According to r²SCAN, Y2UFe6Ru3B6 (#166) has a maximum on-site magnetic moment of 2.15 Bohr magnetons, a magnetisation μ0M of 0.49 T and an absolute DOS spin polarization at EF of 54 %.